DFT results

1. S replacing Si at the coincidence interface between Si-terminated CoSi2(111) and Si-terminated 3C-SiC(111), interfacial solute density of one atom per 1.10 nm², 9:13 surface cells in coincidence at 13.9°, SiC side strained by 1.5% and 1.5%: RPBE (remark: the same calculation in r2SCAN missed its lab check; an idealized interface, with no sites tried inside the SiC) Rice-Wang change in the work of separation per solute atom (negative if embrittling) (solute on the CoSi2 fracture surface) -0.84 eV
2. zinc blende GaP (F-43m), H_i, charge -1, C3v symmetry, local vibrational mode: the 2nd highest of 2, a bend or wag of H across its bond to Ga, 2-fold degenerate: RPBE at r²SCAN's lattice harmonic wavenumber (64-site cell, one k-point) 811 cm-1
3. gas-phase dissociative electron attachment e⁻ + Ta(OEt) → Ta⁻ + OEt: CCSD(T)//ωB97X-D3(BJ) (remark: not checked against measurements; spin-contaminated; an atom's spin-orbit lowering may be too small; a structure keeps a stray imaginary mode) thermochemical threshold energy at 0 K 4.47 eV
4. trifluoroacetylacetone (enol) adsorbed on α-quartz SiO2(0001) with 9.7 geminal silanols per nm², intact molecule, surface coverage 0.70 nm^-2: r²SCAN+rVV10 net Bader charge on the adsorbate 0.02 e, vacuum level shift on adsorption -0.50 eV